DFT results

formula	symmetry	system	method	remark	result
amorphous SiOCN network in which 11% of the atoms are hydrogen (simulation cell Si<sub>40</sub>O<sub>40</sub>N<sub>18</sub>C<sub>10</sub>H<sub>14</sub>)	-	reaction Si-O + CH3OH → Si-OCH3 + H-O of one molecule with one Si-O bond, at one 1.6 Å bond picked as typical, with the attacked Si bonded to 3 O and 1 C, and the leaving O to 2 Si at an angle of 120° to the bond, at the transition state	r²SCAN+rVV10	the glass is a bond-switching model; the attacked bond doesn't fully break; a higher saddle may lie on the way	Bader atomic charge Q of the attacked silicon centre 3.13 e; Bader charge q(O) of the leaving atom -1.53 e; Bader charge q of the O from the incoming molecule -1.34 e; Bader charge q(H) of the transferred atom 0.66 e
beta-silicon nitride	-	Re dopant on a Si site (Re<sub>Si</sub>), charge +2, spin 1/2, about Cs symmetry, nucleus: N with 2 Si at 1.77 to 1.79 Å and 1 Re at 1.85 Å, 1.85 Å from the atom with the most spin	HSE	-	isotropic hyperfine parameter A<sub>iso</sub> of ¹⁴N -4.24 MHz; axial part b of the ¹⁴N hyperfine interaction (A∥ = a<sub>iso</sub> + 2b) 2.26 MHz; e²Qq/h (¹⁴N) 0.83 MHz; EFG asymmetry (V<sub>xx</sub> − V<sub>yy</sub>)/V<sub>zz</sub> 0.20; integrated spin magnetization in the atom's Voronoi volume 0.021 electrons; site-projected net spin of s character (PAW sphere) -0.001 electrons
bare Ir(111)	-	reaction Ru(EtCp)2 → Ru(EtCp)* + EtCp* (dissociative adsorption), 1.02 nm² cell	r²SCAN+rVV10	this method missed its lab check on barriers; a higher saddle may lie on the way; crowded by its periodic images	TS energy vs. separated reactants -0.89 eV; reverse barrier 2.46 eV
freestanding (211)-oriented antipolar Pbca HfO<sub>2</sub> thin film with a thickness of 5 cation layers	-	indexed on a 10.0 × 5.2 × 5.0 Å cell, with 4 × (O replaced by 2 F) on each face per 89 Å² cell	one-shot HSE06 on r²SCAN+rVV10 orbitals and geometries	not checked against measurements	surface energy (mean of both faces, relative to the crystal and free HF and H2O at 0 K) -0.15 J/m2; E<sub>form</sub> referenced to monoclinic P21/c bulk and free molecular HF and H<sub>2</sub>O at 0 K 15.2 meV per cation; bulk energy of the parent phase with respect to monoclinic P21/c bulk 56.9 meV per cation; reaction energy relative to the bare film per O replaced by 2 F, consuming HF and releasing H<sub>2</sub>O (negative if favorable) -1.937 eV; ionisation potential shift relative to the clean slab (measured from the bulk valence band maximum, averaged over the two faces) 0.76 eV
MgZnO<sub>2</sub> in space group Pmc2₁ doped to 2.6×10²¹ cm⁻³ with In on the Zn sublattice (12.5% of sites)	-	ordered alloy, periodic array of neutral dopants, at the undoped r2SCAN lattice	r²SCAN	not checked against measurements	average relative change in lattice parameter for an unconstrained cell 0.940 %; linear strain along a after variable-cell relaxation 0.798 %; strain along the b axis on full cell relaxation 1.018 %; strain along the c axis if the cell were allowed to relax 1.005 %; linear lattice strain per unit dopant concentration 3.55 Å³; calculated lattice-strain component of ΔE<sub>g</sub> upon doping -0.093 eV
clean (-111) face of ZrO<sub>2</sub> in the monoclinic phase	-	C atom (bonded to 2 C and F) of intact adsorbed hexafluorobutadiene, coverage 0.75 per nm²	r²SCAN ΔSCF on r²SCAN+rVV10 geometries	its lab check passed, but had no case like this; at best metastable, as a reacted form is lower	C 1s BE (vs. E<sub>vac</sub> of the adsorbate-free surface, one-point calibration to experiment) 292.24 eV
a-GaZnO (Ga:Zn = 1:1)	-	O atom (bonded to 2 Ga and 2 Zn; 3.24 Å from the defect) at an O vacancy holding two H (charge +2; as one H on metal and a hydroxyl; the missing O was bonded to 2 Ga and 1 Zn; nearest metals Ga at 1.8 Å, Zn at 2.2 Å, Ga at 2.9 Å, Zn at 3.1 Å and Ga at 3.2 Å)	r²SCAN	such values missed their lab check; a learned potential made the glass; the sign means little, as η is near 1	NQCC C_Q for ¹⁷O 3.93 MHz; electric-field-gradient (EFG) asymmetry η 0.96
amorphous SiO2 with 4.1 OH per nm²	-	band of the O-H stretch of hydrogen-bonded OH bonded to Si (the higher in wavenumber of 2 such; one mode per cell) at the reacting site before the step O-H* + SiMe3(NEt2) → O-SiMe2(NEt2)* + CH4, 1.5 nm² cell	r²SCAN+rVV10	not checked against measurements; one small patch, and a learned potential made the glass	infrared intensity per cell for polarization perpendicular to the surface 12 km/mol
all-amorphous HfO<sub>2</sub>-on-SiO<sub>2</sub> stack	-	added O atom (bonded to 1 Si at 1.60 Å and 1 Hf at 1.96 Å with an angle of 128°; 1.4 Å into the amorphous SiO2 from the interface) at interstitial O (charge -2; 1.4 Å into the amorphous SiO2 from the interface) in a stack	HSE06 ΔSCF	atoms' shifts narrowly missed their lab check; one small model of the interface; includes a wider rearrangement of the stack; includes this model's interface dipole	O 1s core-level shift with respect to the mean binding energy in the interior of a-HfO<sub>2</sub> without the defect 0.32 eV
CH<sub>3</sub>CH<sub>2</sub>O* on Mo(110) at an EtCp precoverage of 2.3 nm⁻²	-	1.75 nm² cell	rev-vdW-DF2	this method missed its lab check on clean surfaces; the clean surface's cell may differ in width	adsorption energy difference from the bare surface (positive if weaker) 0.31 eV
β-gallium oxide	-	Be dopant on a Ga site (Be<sub>Ga</sub>), tetrahedral Ga site, charge +1	r²SCAN	-	separation between beryllium and its 4th closest neighboring oxygen atom 1.68 Å; k<sub>stretch</sub>(Be–O) for the 4th nearest O 4.3 eV/Å²
C	Fd-3m	Al on C's site next to N on C's site, in its lowest form at each charge	HSE	-	minimum eigenvalue of the elastic dipole tensor P(q = +1), electron chemical potential at the VBM (positive for a defect that expands the host) 22.2 eV; intermediate principal component of the defect elastic dipole in charge state +1, Fermi energy at the valence-band maximum, positive for a defect that expands the host 28.6 eV; highest principal component of the elastic dipole tensor, P<sub>max</sub> (charge state +1, Fermi level at the valence band maximum, positive for expansion of the host) 30.9 eV
wurtzite GaN	P63mc	B on Ga's site next to a vacancy of N, net spin 0 μB at charge +3 and 1 μB at charge +2	HSE	one charge is never the lowest (negative U); such values missed their lab check	relaxation energy in charge state +3, from the equilibrium geometry of charge state +2 0.98 eV; Huang–Rhys factor on the q = +3 potential energy surface, starting from the q = +2 structure 44; effective harmonic phonon energy of the q = +3 potential energy curve in the +3/+2 configuration coordinate diagram 20 meV; relaxation energy in charge state +2, from the equilibrium geometry of charge state +3 1.05 eV; Huang–Rhys factor on the q = +2 potential energy surface, starting from the q = +3 structure 43; effective harmonic phonon energy of the q = +2 potential energy curve in the +3/+2 configuration coordinate diagram 22 meV
α-alumina	-	interstitial W (W<sub>i</sub>), charge +2, spin 1, about S6 symmetry, nucleus: Al with 6 O at 1.81 to 2.00 Å, 2.89 Å from the atom with the most spin, mean of 6 alike	HSE	-	²⁷Al quadrupolar coupling constant -2.80 MHz; EFG asymmetry (V<sub>xx</sub> − V<sub>yy</sub>)/V<sub>zz</sub> 0.89; integrated spin magnetization in the atom's Voronoi volume 0.005 electrons; site-projected net spin of s character (PAW sphere) 0.001 electrons; d-orbital spin population in the atom's PAW sphere 0.001 electrons
VN (vanadium nitride)	P-6m2, #187	Y diffusion by exchange with a vacancy, on V's site, paired with a vacancy of V	r²SCAN	a structure wasn't relaxed in its final electronic state	Bader charge on Y at the saddle point 1.75 e; transition-state yttrium magnetic moment 0.05 Bohr magnetons; transition-state relaxation volume 12.0 Å³; closest Y-N contact in the saddle-point configuration 2.16 Å; closest Y-V contact in the saddle-point configuration 2.69 Å
amorphous InGaZnO4 with 6.9 OH per nm²	-	band of the O-H stretch of weakly hydrogen-bonded OH bonded to Ga (one mode per cell) at the reacting site after the step O-ZrCl3* + H2O → O-ZrCl2(OH)* + HCl (earlier: ZrCl4 binds at O-H and loses Cl as HCl), 1.2 nm² cell	r²SCAN+rVV10	not checked against measurements; one small patch, and a learned potential made the glass; other bonds also changed, which the equation doesn't show; the product may have lower forms	infrared intensity per cell for polarization perpendicular to the surface 1.5 km/mol
a-GaZnO (Ga:Zn = 5:1)	-	Zn atom (neighbours O at 1.93, 1.93, 2.06 and 2.15 Å; nearest metal Ga at 3.09 Å; 2.27 Å from the defect) at an O vacancy (charge +2; the missing O was bonded to 3 Ga and 1 Zn; nearest metals Zn at 2.3 Å, Ga at 2.4 Å, Ga at 2.5 Å, Ga at 2.6 Å and Ga at 3.2 Å)	LAK on r²SCAN geometries	such values missed their lab check; a learned potential made the glass; includes a lasting rearrangement of the glass	⁶⁷Zn quadrupole coupling C_Q (eQV_zz/h) -26.6 MHz; electric-field-gradient (EFG) asymmetry η 0.46
an O vacancy near the interface of SiO2 on 4H-SiC(11-20)	-	5.0 Å into the amorphous SiO2 from interface 1, total charge 0, reaction: Si-Si + H2 → Si-H + H-Si	HSE	one path at one site in one model; not checked against measurements	forward barrier height 1.92 eV; reverse barrier 3.05 eV; ΔE = E<sub>final</sub> − E<sub>initial</sub> -1.13 eV
h-boron nitride	P6<sub>3</sub>/mmc, #194	complex formed by a Si dopant on a B site and an Al dopant on a B site (Si<sub>B</sub>–Al<sub>B</sub>), at the measured lattice, charge 0, spin 1/2, about C1 symmetry, nucleus: N with 2 B at 1.42 to 1.44 Å and 1 Si at 1.70 Å, 1.7 Å from the atom with the most spin	HSE	-	isotropic hyperfine parameter A<sub>iso</sub> of ¹⁴N 20.7 MHz; axial part b of the ¹⁴N hyperfine interaction (A∥ = a<sub>iso</sub> + 2b) 2.74 MHz; e²Qq/h (¹⁴N) -1.00 MHz; EFG asymmetry (V<sub>xx</sub> − V<sub>yy</sub>)/V<sub>zz</sub> 0.08; integrated spin magnetization in the atom's Voronoi volume 0.051 electrons; site-projected net spin of s character (PAW sphere) 0.007 electrons
amorphous Ga-Zn oxide (Ga:Zn = 1:5)	-	defect-free, quenched sample 6	r²SCAN ΔSCF	such values missed their lab check; a learned potential made the glass	shift of the average ΔBE (O 1s − Ga 2p) from its value in crystalline β-Ga<sub>2</sub>O<sub>3</sub> -0.22 eV; shift in mean XPS binding energy difference (O 1s − Zn 2p), referenced to crystalline ZnO -0.42 eV
an intermediate of the gas-phase ligand exchange Nb((CH3)3CN)(N(CH3)2)3 + Al(CH3)2Cl → Nb((CH3)3CN)(N(CH3)2)2Cl + Al(N(CH3)2)(CH3)2	-	singlet, with both the old and the new bonds	ωB97X-D3(BJ)	-	Nb–N separation for the bond that undergoes scission in the reaction 2.24 Å; Mayer bond order of the Nb–N bond broken in the reaction 0.49; Al–Cl separation for the bond that undergoes scission in the reaction 2.25 Å; Mayer bond order of the Al–Cl bond broken in the reaction 0.69; d(Nb–Cl) for the bond formed by the reaction 2.70 Å; MBO of the Nb–Cl bond that forms in the reaction 0.49
one H atom captured in an O vacancy in a-InAlZnO_x (In:Al:Zn = 3:1:2)	-	charge +1, with H bonded to In at 1.85 Å, In at 1.97 Å, and 2.56 Å from the nearest O	r²SCAN	a learned potential made the glass; this method's wavenumbers just missed their lab check	highest-frequency H vibrational mode (harmonic) 1505 cm⁻¹; H Bader charge -0.45 e
Pca2₁ ZrO<sub>2</sub> with 12.5% Eu on cation sites, compensated by vacancies on 3.12% of O sites	-	stress-free, one quasi-random Zr28Eu4O62 cell, single domain, axis 1 the long one and 3 along the polarization as counted from fluorite	r²SCAN+rVV10	not checked against measurements; a more distorted form of the stress-free polar phase is lower	d31 piezoelectric coefficient 2.1 pm/V; d32 piezoelectric coefficient -3.1 pm/V; d15 piezoelectric coefficient 0.7 pm/V; d24 piezoelectric coefficient 12.5 pm/V
amorphous oxide with a metal composition of In:Ga:Zn = 2:1:2	-	Zn atom (neighbours O at 1.98, 2.00 and 2.02 Å; H at 1.65 Å; nearest metal Ga at 2.94 Å; 1.65 Å from the defect) at an O vacancy holding one H (charge +1; as H on metal; the missing O was bonded to 1 Ga and 3 Zn; nearest metals Zn at 2.0 Å, Zn at 2.2 Å, Ga at 2.3 Å, Zn at 2.7 Å and Zn at 3.3 Å)	HSE06 on r²SCAN geometries	such values missed their lab check; a learned potential made the glass	⁶⁷Zn quadrupole coupling C_Q (eQV_zz/h) -19.1 MHz; electric-field-gradient (EFG) asymmetry η 0.17
the reaction Rh(hfac)(CO)2* → Rh(hfac)(CO)* + CO* on Rh(211) precovered with 5.6 CO per nm²	-	1.78 nm² cell, hfac: hexafluoroacetylacetonate	optB88-vdW//rev-vdW-DF2	the same calculation in rev-vdW-DF2 missed its lab check on clean surfaces' barriers	activation energy from the adsorbed reactant 0.33 eV; transition-state level on the energy profile, with the gas-phase reactant as zero -2.22 eV
hydroxylated anatase TiO<sub>2</sub>(001) at a terminal OH coverage of 4.7 nm⁻²	-	O atom (in C4H13N2OTi; bonded to H and Ti; donating an H bond to O) of the adsorbed product of the step O-Ti(NMe2)3* + OH → O-Ti(NMe2)2(OH)* + NMe2 (earlier: Ti(NMe2)4 binds at O-H and loses NMe2 as HNMe2), coverage 0.78 per nm²	HSE06 ΔSCF on r²SCAN+rVV10 geometries	its lab check passed, but had no case like this; the real surface's full reconstruction is left out; the product may have lower forms	O 1s BE (vs. E<sub>vac</sub> of the adsorbate-free surface, one-point calibration to experiment) 536.19 eV; O 1s binding energy shift relative to the substrate peak 0.43 eV
breaking of the W-O bond in a cluster model of WO<sub>3</sub>, WO<sub>2</sub>(OH)-OWO<sub>2</sub>OH, on reaction with OH⁻ in the aqueous phase	-	6 further explicit waters, etchant at 1 mol/L, hydrolysis	ωB97M-V/SMD//B3LYP-D4	this method missed its lab check; the metal has fewer neighbors than in many solids, so may react far more easily than its film; the metal may hold too few waters; ωB97M-V's barriers on metals are below measured ones; forms with a further bridge, which can be much lower, were left out	gas-phase electronic contribution to ΔG‡ at 25 °C 64.5 kJ mol⁻¹; implicit-solvent correction to the activation free energy at 25 °C -24.0 kJ mol⁻¹; zero-point energy contribution to the Gibbs free energy of activation at 25 °C -4.2 kJ mol⁻¹; thermal enthalpy contribution to ΔG‡ at 25 °C -0.8 kJ mol⁻¹; contribution of the entropy of activation to ΔG‡ at 25 °C (−TΔS‡) 1.2 kJ mol⁻¹
niobium atom replacing tin in a free-standing 1T-SnS<sub>2</sub> monolayer	-	-	HSE	a lower bound, as the guest's own compounds aren't counted; not checked against measurements	formation energy of the neutral defect under Sn-rich conditions, with μ_Nb referenced to bcc Nb -1.33 eV; formation energy of the neutral defect under S-rich conditions, with μ_Nb referenced to bcc Nb -2.69 eV
TiN(100) surface without adsorbates	-	reaction WF5* → WF4* + F* (further dissociation; following WF6 → WF5* + F*; the grafted W is bonded to one N of the surface), 1.16 nm² cell	transition-state theory on rev-vdW-DF2//r²SCAN+rVV10	not checked against measurements; its electronic state is in doubt	log10 k (k in s⁻¹) at 100 °C -4.4; log10 k (k in s⁻¹) at 200 °C -0.7; log10 k (k in s⁻¹) at 300 °C 1.6; log10 k (k in s⁻¹) at 400 °C 3.3
BeO:Mg (8.33 cat%), layered hexagonal structure with the layers fixed flat	-	stress-free, one quasi-random Be44Mg4O48 cell	GGA-PBEsol	not checked against measurements	energy relative to the wurtzite phase 270.3 meV per formula unit
the aqueous cleavage of the Y-O bond of YF2(H2O)-OY(OH)2(H2O) (a cluster model of Y2O3) by HF	-	3 further explicit waters, etchant at 1 mol/L, a path on which the metal first binds the new group	ωB97M-V/SMD//B3LYP-D4	this method missed its lab check; the metal has fewer neighbors than in many solids, so may react far more easily than its film; the metal may hold too few waters; ωB97M-V's barriers on metals are below measured ones; forms with a further bridge, which can be much lower, were left out	largest free energy barrier at 25 °C measured from the reactants or any preceding minimum 36.1 kJ mol⁻¹; log10 k (Eyring, per bond, k in s⁻¹, 25 °C, 1 M etchant) 6.5
initially clean Ru(10-10) with 13.1 O atoms added per nm²	-	recoil ejection of O from the surface, kick along the outward normal to the O atom, which has 2 O-Ru bonds to the surface and is outermost, 0.92 nm² cell at 0 K	r²SCAN+rVV10 on r²SCAN geometries	the same calculation in r2SCAN missed its lab check on differences between elements' cohesive energies	single-point removal energy of neutral O with no geometry optimization 4.92 eV